Simulation summary

Q: What does vdW-DF-C09 give for Na3Cd2Cl7 (I4/mmm)?
A: The E_form is -1.68 eV per atom.

Task: estimate the DFT (r2SCAN) result for YInO3 (Pna21).
Answer: E_form -2.83 eV per atom

Task: estimate the hybrid DFT (HSE06) result for ordered Zr0.5Ti0.5Te3 (Pm) (remark: doubtful: it includes the strain energy of another functional's geometry).
Answer: E_form -0.68 eV per atom

Q: What does SCAN give for KSbS2 (P-3m1)?
A: The E_form is -0.79 eV per atom.